formula  symmetry  functional  calculated VBM–CBM gap [eV]
orthorhombic Rb2GeSb2  Ibam  DFT (LDA)  0.30